DFT results

Calculations on Ba<sub>4</sub>ZnNb<sub>3</sub>O<sub>12</sub> (Im-3m, cubic) with r2SCAN yield a mean Bader basin volume (Ba) of 21.4 Å³, a mean Bader basin volume (Zn) of 8.9 Å³, a mean Bader basin volume (Nb) of 9.2 Å³ and a mean Bader basin volume (O) of 12.8 Å³. Calculations on Cs<sub>2</sub>MnTiSe<sub>4</sub> (Fddd, orthorhombic) with r2SCAN+rVV10 yield a mean Bader basin volume (Cs) of 40.0 Å³, a mean Bader basin volume (Mn) of 14.7 Å³, a mean Bader basin volume (Ti) of 10.9 Å³ and a mean Bader basin volume (Se) of 41.3 Å³. Calculations on Ba<sub>2</sub>AuGe<sub>3</sub> (Fmmm, orthorhombic) with r2SCAN yield a mean Bader basin volume (Ba) of 28.1 Å³, a mean Bader basin volume (Au) of 30.2 Å³ and a mean Bader basin volume (Ge) of 26.9 Å³. Calculations on CaCuGa<sub>2</sub> (Cmcm, orthorhombic) with r2SCAN yield a mean Bader basin volume (Ca) of 13.9 Å³, a mean Bader basin volume (Cu) of 17.1 Å³ and a mean Bader basin volume (Ga) of 21.4 Å³. With r2SCAN, we obtain for Ra<sub>2</sub>AmB<sub>6</sub>O<sub>12</sub> (R-3, rhombohedral) a mean Bader basin volume (Ra) of 29.0 Å³, a mean Bader basin volume (Am) of 21.8 Å³, a mean Bader basin volume (B) of 1.7 Å³ and a mean Bader basin volume (O) of 16.6 Å³. Calculations on LiCu<sub>5</sub>Br<sub>12</sub> (C2/m, monoclinic) with r2SCAN+rVV10 yield a mean Bader basin volume (Li) of 3.7 Å³, a mean Bader basin volume (Cu) of 12.0 Å³ and a mean Bader basin volume (Br) of 32.2 Å³. With r2SCAN, we obtain for YBi<sub>3</sub>V<sub>4</sub>O<sub>16</sub> (C222, orthorhombic) a mean Bader basin volume (Y) of 12.2 Å³, a mean Bader basin volume (Bi) of 16.1 Å³, a mean Bader basin volume (V) of 7.5 Å³ and a mean Bader basin volume (O) of 15.4 Å³. With r2SCAN, we obtain for NbCo (Pnma, orthorhombic) a mean Bader basin volume (Nb) of 14.3 Å³ and a mean Bader basin volume (Co) of 14.4 Å³. Calculations on LiMnCl4 (P-1) with r2SCAN+U+rVV10 yield a mean Bader basin volume (Li) of 3.5 Å³, a mean Bader basin volume (Mn) of 9.7 Å³ and a mean Bader basin volume (Cl) of 28.6 Å³. Calculations on Ta<sub>6</sub>Mo<sub>5</sub>Pd (Immm, orthorhombic) with r2SCAN yield a mean Bader basin volume (Ta) of 15.3 Å³, a mean Bader basin volume (Mo) of 17.7 Å³ and a mean Bader basin volume (Pd) of 19.1 Å³. Calculations on MnRh<sub>5</sub>Zn<sub>6</sub> (Immm, orthorhombic) with r2SCAN yield a mean Bader basin volume (Mn) of 11.7 Å³, a mean Bader basin volume (Rh) of 16.7 Å³ and a mean Bader basin volume (Zn) of 11.0 Å³. With r2SCAN+rVV10, we obtain for C<sub>10</sub>H<sub>6</sub>N<sub>2</sub>S<sub>3</sub> (P2<sub>1</sub>, monoclinic) a mean Bader basin volume (C) of 10.2 Å³, a mean Bader basin volume (H) of 5.9 Å³, a mean Bader basin volume (N) of 14.0 Å³ and a mean Bader basin volume (S) of 26.1 Å³. With r2SCAN+U, we obtain for Sr<sub>2</sub>Co(SeO<sub>3</sub>)<sub>2</sub>Cl<sub>2</sub> (P2<sub>1</sub>/c, monoclinic) a mean Bader basin volume (Sr) of 17.4 Å³, a mean Bader basin volume (Co) of 9.7 Å³, a mean Bader basin volume (Se) of 15.0 Å³, a mean Bader basin volume (Cl) of 27.3 Å³ and a mean Bader basin volume (O) of 14.0 Å³. Calculations on ZrNb<sub>2</sub>Rh<sub>5</sub> (Pbam, orthorhombic) with r2SCAN yield a mean Bader basin volume (Zr) of 12.4 Å³, a mean Bader basin volume (Nb) of 13.2 Å³ and a mean Bader basin volume (Rh) of 17.4 Å³. Calculations on CHO (P-1) with r2SCAN+rVV10 yield a mean Bader basin volume (C) of 8.0 Å³, a mean Bader basin volume (H) of 2.2 Å³ and a mean Bader basin volume (O) of 16.6 Å³. Calculations on Nb2WGa2 (P4/mbm) with r2SCAN yield a mean Bader basin volume (Nb) of 14.8 Å³, a mean Bader basin volume (W) of 20.0 Å³ and a mean Bader basin volume (Ga) of 15.4 Å³.